Computed values

the reaction Ru(acac)3* → Ru(acac)2* + acac* on Ru(0001) precovered with 5.7 CO per nm², 1.59 nm² cell, acac: acetylacetonate by RPBE//rev-vdW-DF2 (remark: the path may rise further; any barrier to entering the layer is left out; only an estimate, as no saddle converged) -> ETS relative to the gas-phase reactant 4.05 eV